Relaxed structures from a DFT study of these cases:
- a regular Si-Si bond with added N near the interface of SiO2 on Si(001)
- a regular Si-Si bond near the interface of SiO2 on Si(001)

They can include metastable forms and reference structures, such as a clean host or a free molecule. Learned potentials proposed many of the starting structures, and made any amorphous part.

A periodic cell (H6NO86Si166, charge -1), relaxed in r2SCAN:
259
Lattice="12.1738 0 0 0 12.1738 0 -0.3008 0.1299 29.8115" pbc="T T T"
Si 9.379 11.326 0.14
O 3.828 1.453 0.2
N 8.537 6.219 0.234
Si 2.534 9.007 0.443
O 10.356 10.067 0.411
Si 2.288 0.966 0.55
Si 11.832 7.689 0.563
Si 7.1 10.742 0.623
Si 5.298 2.014 0.699
Si 11.936 3.919 0.727
Si 4.324 5.601 0.672
Si 9.58 3.257 0.883
Si 7.023 6.701 0.888
O 9.98 0.258 1.144
Si 8.488 5.128 1.742
Si 2.346 11.034 1.698
Si 10.886 9.414 1.844
Si 3.472 7.389 1.905
Si 7.089 8.766 1.904
Si 6.112 0.2 1.956
Si 1.151 2.476 1.961
Si 12.104 5.895 1.972
Si 4.883 3.823 2.082
Si 9.69 1.42 2.273
Si 0.487 10.434 3.126
Si 4.186 11.612 3.168
Si 2.969 3.184 3.31
Si 6.813 4.322 3.316
Si 10.2 5.577 3.315
Si 1.722 6.677 3.298
Si 5.309 8.054 3.279
Si 9.004 9.103 3.269
Si 7.811 0.738 3.475
Si 11.613 1.832 3.473
Si 3.549 1.259 4.579
Si 6.037 6.174 4.58
Si 1.091 8.591 4.552
Si 8.436 10.968 4.644
Si 10.854 3.729 4.668
Si 2.368 4.941 4.725
Si 9.625 7.358 4.713
Si 4.727 9.841 4.654
Si 12.12 12.124 4.71
Si 7.167 2.526 4.803
Si 1.773 0.625 6.013
Si 5.331 1.838 6.047
Si 0.506 4.332 6.032
Si 4.237 5.545 5.999
Si 7.795 6.753 6.041
Si 11.482 7.996 6.003
Si 2.905 9.186 5.982
Si 6.592 10.386 6.011
Si 10.249 11.573 6.032
Si 9.05 3.094 6.065
Si 9.659 1.251 7.383
Si 1.124 2.475 7.357
Si 4.77 3.697 7.374
Si 8.427 4.925 7.401
Si 12.089 6.162 7.376
Si 3.574 7.362 7.354
Si 7.2 8.572 7.401
Si 10.86 9.776 7.414
Si 2.345 10.989 7.393
Si 5.975 12.199 7.392
Si 7.819 0.652 8.73
Si 11.483 1.867 8.738
Si 2.947 3.092 8.726
Si 6.597 4.288 8.749
Si 10.265 5.538 8.742
Si 1.754 6.738 8.727
Si 5.382 7.951 8.76
Si 9.03 9.16 8.771
Si 0.516 10.407 8.758
Si 4.166 11.574 8.759
Si -0.086 0.065 10.118
Si 3.554 1.258 10.085
Si 7.226 2.473 10.108
Si 10.889 3.705 10.101
Si 2.361 4.91 10.102
Si 5.98 6.104 10.127
Si 9.631 7.317 10.132
Si 1.122 8.557 10.084
Si 4.774 9.766 10.123
Si 8.426 11.011 10.102
Si 5.385 1.853 11.442
Si 2.94 9.137 11.448
Si 1.742 0.666 11.479
Si 9.055 3.112 11.464
Si 0.561 4.284 11.469
Si 4.161 5.501 11.514
Si 7.808 6.687 11.505
Si 11.477 7.933 11.452
Si 6.602 10.402 11.464
Si 10.251 11.633 11.46
Si 5.986 0.055 12.828
Si 9.673 1.306 12.823
Si 4.801 3.643 12.848
Si -0.038 6.109 12.809
Si 7.181 8.553 12.791
Si 10.829 9.77 12.769
Si 2.327 10.965 12.77
Si 1.183 2.488 12.89
Si 8.438 4.872 12.919
Si 3.525 7.347 12.859
Si 8.987 9.197 14.122
Si 0.496 10.325 14.095
Si 4.135 11.552 14.138
Si 7.822 0.749 14.161
Si 11.495 1.904 14.212
Si 10.352 5.517 14.186
Si 5.369 7.976 14.173
Si 3.048 3.012 14.29
Si 6.572 4.227 14.284
Si 1.731 6.696 14.257
Si 9.714 7.402 15.445
Si 8.367 11.066 15.437
Si -0.104 12.154 15.424
Si 5.972 6.162 15.504
Si 3.587 1.1 15.638
Si 10.93 3.718 15.634
Si 2.506 4.891 15.608
Si 1.048 8.546 15.569
Si 4.768 9.779 15.559
Si 7.148 2.391 15.753
Si 7.942 6.581 16.665
Si 10.276 11.438 16.727
Si 1.771 0.099 16.815
Si 2.827 9.348 16.837
Si 6.441 10.92 16.782
Si 8.901 3.548 16.88
Si 0.69 4.322 16.936
Si 11.246 8.462 16.895
Si 5.539 1.039 17.008
Si 4.302 5.572 17.035
O 8.3 5.056 17.149
O 10.728 9.957 17.27
O 2.321 10.819 17.34
O 0.419 5.779 17.616
H 4.79 4.346 17.737
H 10.029 0.149 17.897
O 7.838 7.608 17.931
O 1.254 0.759 18.215
O 1.054 3.348 18.201
O 3.063 8.419 18.186
O 6.891 10.151 18.179
O 9.276 3.082 18.41
O 11.347 7.841 18.406
Si 4.138 7.296 18.682
Si 7.025 8.671 18.827
Si 11.723 6.344 18.851
O 10.389 5.458 18.995
O 5.53 8.079 18.987
Si 1.591 2.086 19.054
Si 4.618 1.326 19.216
O 3.203 2.165 19.249
Si 9.686 4.131 19.584
O 4.354 12.002 19.834
O 5.628 2.131 20.201
O 0.426 6.334 20.188
O 3.716 6.72 20.171
O 7.833 8.812 20.216
O 8.382 4.609 20.381
O 0.798 1.982 20.462
O 10.762 3.411 20.515
H 2.169 10.982 20.627
O 6.061 5.713 20.788
O 10.605 0.865 21.134
O 8.009 1.45 21.066
H 2.432 7.944 21.115
O 8.752 11.129 21.138
Si 3.49 11.394 21.093
Si 11.547 2.192 21.197
Si 4.719 6.361 21.421
Si 6.568 2.023 21.513
Si 7.277 4.917 21.492
Si 8.144 9.685 21.541
Si 9.126 0.434 21.65
Si 0.568 6.92 21.684
O 1.737 8.029 21.777
O 4.234 10.129 21.778
O 6.752 3.515 22.116
O 11.357 7.615 22.117
O 3.355 0.396 22.203
O 5.094 7.71 22.216
O 6.755 9.829 22.341
O 4.043 5.26 22.388
O 9.213 8.986 22.505
O 5.88 1.073 22.642
O 0.844 5.632 22.626
Si 5.278 9.26 22.644
O 11.794 2.627 22.735
O 7.825 5.852 22.692
Si 4.356 1.148 23.222
O 3.942 2.702 23.211
O 9.997 4.545 23.177
O 9.039 0.545 23.262
Si 10.395 8.207 23.256
Si 3.917 4.245 23.647
Si 8.964 5.617 23.821
Si 11.018 3.494 23.863
O 9.737 7 24.124
Si 1.108 5.3 24.179
O 2.489 4.5 24.347
O 11.24 9.157 24.26
O 5.069 9.392 24.25
O 11.304 0.217 24.463
Si 9.853 0.914 24.602
O 4.261 0.433 24.677
O -0.074 4.328 24.732
O 10.118 2.503 24.77
O 5.076 4.506 24.751
O 1.18 6.694 24.98
O 1.71 11.972 24.958
O 8.325 5.011 25.158
O 4.859 7.032 25.227
Si 5.508 8.483 25.528
Si 0.234 12.143 25.606
O 7.128 8.459 25.712
Si 3.101 12.254 25.757
O 9.048 0.372 25.872
Si 11.198 9.363 25.878
Si 5.014 5.597 25.955
O 9.633 9.355 26.244
O -0.231 10.747 26.315
Si 1.182 7.37 26.451
O 2.347 8.489 26.529
O 0.328 1.303 26.558
O -0.231 8.134 26.622
O 2.922 1.37 26.725
Si 7.852 5.05 26.7
O 3.339 10.983 26.714
O 6.379 5.716 26.799
Si 8.126 9.176 26.788
O 3.764 5.217 26.891
O 4.887 8.99 26.935
O 7.536 10.676 26.991
O 7.583 3.549 27.213
Si 8.298 12.088 27.217
Si 3.382 9.474 27.289
Si 1.571 1.908 27.454
O 8.981 5.888 27.503
O 1.4 6.169 27.523
O 1.758 3.526 27.573
O 7.242 1.033 27.692
Si 2.47 4.976 27.829
O 8.216 8.313 28.156
Si 7.32 2.491 28.401
O 9.371 11.888 28.408
Si 9.037 6.996 28.716
O 1.287 1.207 28.885
O 3.093 9.417 28.877
H -0.1 4.299 29.141
O 10.568 7.422 29.093
O 5.921 2.637 29.223
H 6.01 10.659 29.194
O 8.601 2.653 29.366
O 2.985 5.128 29.353
O 5.383 6.402 29.799
O 0.765 8.507 29.805

A periodic cell (H6NO86Si166, charge -1), relaxed in r2SCAN:
259
Lattice="12.1738 0 0 0 12.1738 0 -0.3008 0.1299 29.8115" pbc="T T T"
Si 9.423 11.335 0.082
O 3.829 1.362 0.185
Si 2.468 8.943 0.407
O 10.386 10.083 0.441
Si 2.275 0.915 0.522
N 7.87 7.526 0.493
Si 4.265 5.376 0.594
Si 7.171 10.786 0.557
Si 5.279 1.914 0.741
Si 11.937 3.907 0.737
Si 11.738 7.723 0.651
Si 9.62 3.212 0.892
O 10.066 0.281 1.047
Si 6.841 6.259 1.097
Si 3.517 7.275 1.743
Si 7.432 8.768 1.677
Si 2.368 10.977 1.684
Si 10.94 9.495 1.91
Si 6.119 0.116 1.978
Si 1.127 2.414 1.955
Si 8.37 4.771 2.042
Si 12.091 5.881 1.971
Si 4.76 3.688 2.13
Si 9.733 1.364 2.239
Si 5.621 7.677 2.829
Si 1.779 6.637 3.243
Si 0.554 10.438 3.154
Si 4.217 11.483 3.171
Si 10.2 5.528 3.339
Si 9.088 9.141 3.311
Si 7.857 0.66 3.443
Si 2.9 3.069 3.374
Si 11.614 1.79 3.489
Si 6.637 4.142 3.46
Si 1.152 8.547 4.529
Si 4.869 9.602 4.47
Si 3.562 1.14 4.585
Si 6.049 6.108 4.599
Si 10.88 3.695 4.695
Si 2.373 4.907 4.719
Si 9.651 7.338 4.712
Si 8.457 10.945 4.69
Si -0.025 12.101 4.74
Si 7.214 2.39 4.843
Si 3.016 9.134 5.9
Si 1.8 0.57 6.045
Si 4.234 5.522 6.01
Si 7.816 6.718 6.039
Si 11.53 7.959 5.986
Si 6.572 10.325 5.968
Si 5.331 1.771 6.053
Si 9.078 3.059 6.088
Si 0.53 4.306 6.05
Si 10.277 11.548 6.055
Si 9.686 1.218 7.408
Si 1.157 2.443 7.365
Si 4.789 3.661 7.362
Si 8.445 4.899 7.408
Si -0.066 6.137 7.385
Si 3.581 7.342 7.351
Si 7.212 8.544 7.385
Si 10.89 9.734 7.409
Si 2.391 10.903 7.36
Si 5.995 12.132 7.383
Si 7.827 0.621 8.73
Si 11.51 1.849 8.748
Si 2.97 3.072 8.732
Si 6.609 4.263 8.746
Si 10.281 5.516 8.748
Si 1.768 6.723 8.732
Si 0.549 10.368 8.743
Si 5.398 7.925 8.75
Si 9.045 9.131 8.758
Si 4.177 11.542 8.752
Si 3.568 1.233 10.083
Si 7.238 2.449 10.107
Si 10.906 3.688 10.107
Si 2.378 4.894 10.104
Si 5.991 6.083 10.124
Si 9.64 7.299 10.133
Si 1.129 8.533 10.093
Si 4.792 9.743 10.121
Si 8.444 10.984 10.097
Si -0.061 12.208 10.107
Si 5.394 1.841 11.443
Si 2.95 9.128 11.445
Si 10.267 11.618 11.45
Si 1.75 0.657 11.479
Si 9.065 3.1 11.464
Si 0.573 4.276 11.473
Si 4.173 5.491 11.517
Si 7.815 6.674 11.505
Si 11.481 7.918 11.461
Si 6.615 10.39 11.463
Si 9.682 1.292 12.818
Si -0.036 6.094 12.822
Si 7.189 8.544 12.792
Si 10.838 9.765 12.77
Si 2.337 10.958 12.768
Si 5.997 12.223 12.831
Si 1.183 2.482 12.895
Si 4.806 3.634 12.851
Si 8.446 4.863 12.92
Si 3.529 7.341 12.858
Si 8.992 9.2 14.121
Si 0.505 10.329 14.095
Si 4.137 11.556 14.138
Si 7.83 0.756 14.165
Si 11.489 1.904 14.219
Si 10.35 5.506 14.202
Si 5.367 7.985 14.169
Si 3.046 3.014 14.292
Si 6.577 4.231 14.284
Si 1.735 6.697 14.261
Si 9.726 7.41 15.445
Si 8.364 11.07 15.438
Si -0.098 12.158 15.427
Si 5.971 6.174 15.494
Si 3.581 1.105 15.638
Si 2.498 4.892 15.616
Si 1.055 8.553 15.568
Si 4.767 9.788 15.561
Si 10.902 3.702 15.662
Si 7.152 2.404 15.761
Si 7.936 6.62 16.651
Si 10.273 11.45 16.721
Si 1.768 0.111 16.832
Si 2.827 9.361 16.841
Si 6.432 10.944 16.779
Si 8.866 3.578 16.939
Si 0.665 4.322 16.93
Si 11.255 8.481 16.895
Si 5.533 1.065 17.001
Si 4.304 5.579 17.028
O 8.273 5.095 17.143
O 10.727 9.973 17.268
O 2.315 10.828 17.353
O 0.35 5.781 17.587
H 4.802 4.36 17.736
H 10.026 0.169 17.886
O 7.842 7.66 17.909
O 1.256 0.778 18.232
O 1.026 3.368 18.21
O 3.066 8.428 18.188
O 6.869 10.189 18.187
O 11.372 7.877 18.412
O 9.155 3.179 18.509
Si 4.147 7.305 18.671
Si 11.694 6.364 18.84
Si 7.022 8.704 18.818
O 10.321 5.543 19.007
O 5.537 8.088 18.98
Si 1.576 2.116 19.066
Si 4.605 1.382 19.2
O 3.189 2.218 19.243
Si 9.65 4.226 19.656
O 4.335 12.057 19.809
O 5.605 2.19 20.194
O 0.428 6.307 20.158
O 3.739 6.714 20.155
O 7.828 8.855 20.207
O 0.794 2.022 20.484
O 10.801 3.496 20.485
O 8.462 4.723 20.611
H 2.138 11.039 20.576
O 6.115 5.771 20.884
O 7.987 1.516 21.041
O 10.582 0.944 21.113
H 2.39 7.963 21.094
O 8.715 11.196 21.119
Si 3.461 11.433 21.051
Si 11.534 2.264 21.195
Si 4.72 6.389 21.427
Si 6.54 2.058 21.506
Si 8.12 9.746 21.524
Si 9.104 0.501 21.624
Si 0.523 6.925 21.644
Si 7.277 4.96 21.664
O 4.21 10.154 21.697
O 1.69 8.036 21.751
O 11.285 7.612 22.011
O 3.329 0.405 22.192
O 6.715 3.525 22.164
O 5.047 7.754 22.213
O 6.727 9.864 22.325
O 4.02 5.274 22.36
O 9.208 9.07 22.484
O 5.858 1.073 22.608
O 0.765 5.666 22.629
Si 5.236 9.31 22.604
O 11.724 2.726 22.734
O 7.684 5.818 22.983
O 9.023 0.621 23.236
Si 4.34 1.154 23.202
O 3.931 2.711 23.188
Si 10.392 8.251 23.183
O 9.876 4.605 23.373
Si 3.88 4.254 23.611
Si 10.976 3.554 23.911
Si 8.908 5.719 24.05
O 9.724 7.105 24.114
O 11.332 9.157 24.146
Si 1.073 5.327 24.172
O 4.981 9.473 24.201
O 2.44 4.501 24.283
O 11.311 0.231 24.374
Si 9.875 0.948 24.561
O 4.253 0.449 24.663
O 5.01 4.54 24.739
O 10.137 2.52 24.812
O -0.095 4.367 24.763
O 1.703 11.995 24.895
O 1.155 6.703 24.995
O 4.749 7.089 25.117
Si 5.41 8.53 25.457
Si 0.222 12.138 25.534
O 8.45 5.36 25.557
O 7.037 8.525 25.616
Si 3.077 12.272 25.725
O 9.11 0.428 25.849
Si 11.161 9.388 25.753
Si 4.867 5.673 25.893
O 9.561 9.494 25.936
O -0.239 10.739 26.23
O 0.286 1.266 26.526
Si 1.068 7.386 26.46
O 2.216 8.522 26.532
O 11.803 8.136 26.572
Si 8.076 9.357 26.557
O 2.883 1.389 26.69
O 7.452 10.839 26.749
O 3.275 11.001 26.693
O 3.584 5.308 26.79
O 6.172 5.852 26.801
O 4.788 8.988 26.881
Si 7.657 5.263 26.979
Si 8.293 12.165 27.147
O 7.424 3.713 27.338
Si 3.292 9.487 27.258
Si 1.516 1.902 27.409
O 1.629 3.529 27.453
O 7.287 1.141 27.64
O 1.27 6.192 27.554
Si 2.339 4.967 27.762
O 8.27 8.68 27.99
O 8.406 6.067 28.172
O 9.353 11.823 28.323
Si 7.297 2.548 28.44
O 3.012 9.421 28.845
O 1.274 1.228 28.861
Si 8.656 7.474 28.99
H -0.135 4.236 29.134
H 6.089 10.673 29.126
O 5.925 2.573 29.306
O 2.912 4.947 29.271
O 8.619 2.691 29.351
O 10.245 7.517 29.366
O 5.46 5.845 29.745
O 0.668 8.476 29.787

A periodic cell (H6NO86Si166, net moment 1 μB), relaxed in r2SCAN:
259
Lattice="12.1738 0 0 0 12.1738 0 -0.3008 0.1299 29.8115" pbc="T T T"
Si 9.393 11.318 0.078
O 3.821 1.365 0.178
Si 2.486 8.953 0.399
O 10.365 10.076 0.443
Si 2.266 0.918 0.507
N 7.929 7.525 0.488
Si 4.258 5.393 0.623
Si 11.753 7.724 0.637
Si 7.136 10.745 0.553
Si 5.275 1.915 0.718
Si 11.929 3.907 0.724
Si 9.612 3.209 0.878
O 10.012 0.276 1.043
Si 6.947 6.239 1.044
Si 7.442 8.736 1.693
Si 2.354 10.982 1.671
Si 3.518 7.292 1.771
Si 1.115 2.409 1.943
Si 10.936 9.486 1.901
Si 6.113 0.113 1.957
Si 12.087 5.879 1.958
Si 4.75 3.676 2.123
Si 8.368 4.741 2.086
Si 9.715 1.361 2.24
Si 5.554 7.817 2.954
Si 0.546 10.435 3.148
Si 4.201 11.506 3.147
Si 1.769 6.627 3.248
Si 10.213 5.53 3.349
Si 9.096 9.128 3.322
Si 7.838 0.663 3.439
Si 2.886 3.064 3.365
Si 11.606 1.779 3.478
Si 6.606 4.145 3.474
Si 1.137 8.54 4.522
Si 4.853 9.661 4.49
Si 3.552 1.147 4.589
Si 6.038 6.12 4.604
Si 10.877 3.681 4.692
Si 2.364 4.896 4.718
Si 9.653 7.33 4.724
Si 8.462 10.948 4.681
Si -0.028 12.096 4.735
Si 7.203 2.388 4.849
Si 2.999 9.11 5.898
Si 1.792 0.569 6.043
Si 4.222 5.513 6.01
Si 7.816 6.711 6.043
Si 11.529 7.952 5.995
Si 6.595 10.319 5.975
Si 5.322 1.769 6.058
Si 9.073 3.053 6.087
Si 0.523 4.296 6.051
Si 10.278 11.543 6.054
Si 9.682 1.211 7.406
Si 1.151 2.437 7.367
Si 4.786 3.657 7.368
Si 8.44 4.888 7.412
Si -0.07 6.127 7.389
Si 3.579 7.33 7.356
Si 7.214 8.532 7.394
Si 10.887 9.73 7.41
Si 2.396 10.903 7.355
Si 5.984 12.128 7.384
Si 7.825 0.609 8.727
Si 11.505 1.842 8.749
Si 2.964 3.068 8.734
Si 1.763 6.713 8.737
Si 0.553 10.357 8.738
Si 6.605 4.256 8.752
Si 10.277 5.51 8.75
Si 5.394 7.919 8.756
Si 9.047 9.124 8.764
Si 4.174 11.534 8.757
Si 3.565 1.228 10.084
Si 7.234 2.438 10.106
Si 10.902 3.68 10.108
Si 2.375 4.887 10.109
Si 5.988 6.077 10.129
Si 9.639 7.291 10.138
Si 1.128 8.526 10.095
Si 4.789 9.736 10.125
Si 8.441 10.977 10.099
Si -0.058 12.2 10.103
Si 5.391 1.834 11.444
Si 2.947 9.121 11.449
Si 10.269 11.61 11.448
Si 1.748 0.651 11.48
Si 9.062 3.09 11.463
Si 0.569 4.27 11.475
Si 4.17 5.485 11.521
Si 7.813 6.668 11.509
Si 11.48 7.911 11.464
Si 6.614 10.384 11.466
Si 9.683 1.284 12.817
Si -0.037 6.087 12.824
Si 7.188 8.538 12.794
Si 10.837 9.758 12.771
Si 2.335 10.953 12.769
Si 5.995 12.216 12.832
Si 1.181 2.476 12.896
Si 4.805 3.627 12.854
Si 8.443 4.854 12.92
Si 3.527 7.335 12.861
Si 8.991 9.194 14.123
Si 0.503 10.324 14.096
Si 4.136 11.55 14.139
Si 7.83 0.75 14.164
Si 11.488 1.898 14.22
Si 10.347 5.499 14.201
Si 5.365 7.979 14.171
Si 3.044 3.008 14.293
Si 6.576 4.225 14.286
Si 1.733 6.69 14.263
Si 9.725 7.403 15.444
Si 8.362 11.065 15.438
Si -0.098 12.153 15.429
Si 5.969 6.168 15.495
Si 3.581 1.099 15.638
Si 2.498 4.886 15.617
Si 1.054 8.548 15.568
Si 4.766 9.783 15.562
Si 10.901 3.697 15.663
Si 7.152 2.397 15.762
Si 7.935 6.615 16.653
Si 10.271 11.445 16.721
Si 1.769 0.106 16.834
Si 2.827 9.354 16.842
Si 6.431 10.941 16.78
Si 8.866 3.573 16.941
Si 0.664 4.319 16.931
Si 11.254 8.474 16.895
Si 5.533 1.062 17.003
Si 4.304 5.572 17.03
O 8.271 5.088 17.138
O 10.724 9.966 17.262
O 2.315 10.822 17.35
O 0.352 5.779 17.583
H 4.803 4.349 17.73
H 10.024 0.165 17.886
O 7.843 7.657 17.907
O 1.261 0.776 18.232
O 1.022 3.363 18.208
O 3.065 8.42 18.185
O 6.869 10.185 18.184
O 11.372 7.873 18.41
O 9.156 3.174 18.508
Si 4.147 7.299 18.673
Si 11.697 6.36 18.839
Si 7.022 8.701 18.818
O 10.323 5.537 19.001
O 5.537 8.084 18.975
Si 1.579 2.115 19.066
Si 4.606 1.386 19.204
O 3.191 2.223 19.238
Si 9.653 4.222 19.655
O 4.332 12.062 19.808
O 5.609 2.193 20.194
O 0.43 6.303 20.157
O 3.74 6.71 20.156
O 7.828 8.855 20.206
O 0.798 2.019 20.485
O 10.805 3.492 20.482
O 8.465 4.721 20.609
H 2.137 11.042 20.584
O 6.119 5.775 20.88
O 7.993 1.527 21.045
O 10.585 0.943 21.12
H 2.396 7.968 21.091
O 8.708 11.204 21.112
Si 3.462 11.436 21.053
Si 11.538 2.263 21.196
Si 4.725 6.389 21.428
Si 6.544 2.065 21.507
Si 8.124 9.751 21.52
Si 9.104 0.504 21.623
Si 0.531 6.925 21.642
Si 7.28 4.963 21.659
O 1.695 8.038 21.748
O 4.217 10.156 21.691
O 11.293 7.609 22.013
O 3.335 0.405 22.198
O 6.715 3.532 22.166
O 5.049 7.755 22.214
O 6.734 9.86 22.329
O 4.031 5.275 22.367
O 9.221 9.083 22.474
O 5.864 1.079 22.611
O 0.779 5.667 22.629
Si 5.24 9.311 22.598
O 11.731 2.731 22.733
O 7.691 5.825 22.976
O 9.02 0.617 23.238
Si 4.347 1.157 23.205
O 3.932 2.712 23.198
Si 10.401 8.261 23.176
O 9.893 4.623 23.369
Si 3.889 4.256 23.617
Si 10.984 3.563 23.906
Si 8.918 5.734 24.038
O 9.725 7.124 24.114
O 11.34 9.168 24.142
Si 1.082 5.331 24.172
O 4.981 9.476 24.197
O 2.453 4.514 24.298
O 11.312 0.243 24.374
Si 9.875 0.959 24.556
O 4.261 0.454 24.669
O 5.018 4.539 24.75
O 10.133 2.532 24.802
O -0.084 4.368 24.764
O 1.709 12.006 24.9
O 1.157 6.709 24.996
O 4.756 7.09 25.122
Si 5.413 8.534 25.448
O 8.457 5.374 25.549
Si 0.225 12.153 25.53
O 7.042 8.523 25.608
Si 11.169 9.403 25.745
Si 3.083 12.282 25.727
O 9.116 0.447 25.856
Si 4.875 5.676 25.896
O 9.567 9.51 25.932
O -0.236 10.755 26.231
O 0.289 1.287 26.518
Si 1.07 7.397 26.455
O 2.221 8.531 26.537
Si 8.08 9.367 26.534
O 11.809 8.152 26.572
O 2.889 1.4 26.694
O 7.444 10.844 26.73
O 3.278 11.014 26.705
O 3.598 5.317 26.807
O 6.177 5.854 26.815
O 4.797 8.996 26.875
Si 7.667 5.27 26.963
Si 8.281 12.169 27.132
O 7.439 3.72 27.33
Si 3.302 9.496 27.252
Si 1.519 1.915 27.402
O 1.643 3.542 27.481
O 7.27 1.139 27.637
O 1.273 6.207 27.558
Si 2.345 4.987 27.767
O 8.273 8.694 27.977
O 8.416 6.071 28.169
O 9.32 11.817 28.327
Si 7.289 2.552 28.422
O 3.036 9.418 28.846
O 1.265 1.232 28.853
Si 8.694 7.488 28.953
H -0.153 4.237 29.119
H 6.053 10.621 29.126
O 5.915 2.594 29.291
O 2.918 4.994 29.285
O 10.278 7.528 29.331
O 8.602 2.687 29.351
O 5.464 5.899 29.802
O 0.691 8.473 29.795
